Computed values

We ran MEAM (force field) on CuCo (C2/m) and found that its volume is 11.6 Å³/atom.